Calculated properties

## fcc-Cu GB Σ17(530) (symmetric tilt about [001])
r2SCAN meta-GGA results
remark: this method missed its lab check
grain boundary energy: 0.918 J/m²
excess volume per area: 0.29 Å

## asymmetric 33.6° grain boundary (-2 -13 5)/(-3 -3 2) (Σ33) in CsCl-type RhAl
r2SCAN meta-GGA results
remark: not checked against measurements
grain boundary energy: 1.69 J/m²

## Σ61 (954)[-111] symmetric tilt grain boundary in bcc W
RPBE results
remark: the same calculation in r2SCAN missed its lab check
grain boundary energy: 1.721 J/m²

## the asymmetric 44.4° grain boundary (1 -11 5)/(-1 -1 1) (Σ21) in CsCl-type NiAl
RPBE results
remark: not checked against measurements
grain boundary energy: 1.08 J/m²

## the Σ5 (310)[001] symmetric tilt grain boundary in bcc Nb
RPBE results
remark: the same calculation in r2SCAN missed its lab check
grain boundary energy: 1.138 J/m²

## Σ29 (423)[11-2] symmetric tilt grain boundary in L12 Al3Sc
DFT (PBEsol) results
remark: not checked against measurements
grain boundary energy: 1.025 J/m²

## the Σ3 (110) twist grain boundary in rock-salt TaC
DFT (PBEsol) results
remark: not checked against measurements
grain boundary energy: 2.929 J/m²

## the Σ3 (22-1)/(001)[1-10] asymmetric tilt grain boundary in CsCl-type RuAl
DFT (PBEsol) results
remark: not checked against measurements
grain boundary energy: 1.281 J/m²

## the Σ13 (320)[001] symmetric tilt grain boundary in rock-salt MgO
DFT (PBEsol) results
remark: not checked against measurements
grain boundary energy: 1.697 J/m²

## Σ99 (557)[1-10] symmetric tilt grain boundary in rock-salt TiN
r2SCAN meta-GGA results
remark: not checked against measurements
grain boundary energy: 2.397 J/m²
excess volume per area: 0.33 Å

## Σ = 17 symmetrical [11̄0] tilt boundary on the (223) plane in f.c.c. rhodium
RPBE results
remark: the same calculation in r2SCAN missed its lab check
grain boundary energy: 1.053 J/m²

## the asymmetric 73° grain boundary (-1 0 4)/(2 0 1) in D022 Al3Ti
r2SCAN meta-GGA results
remark: not checked against measurements
grain boundary energy: 1.15 J/m²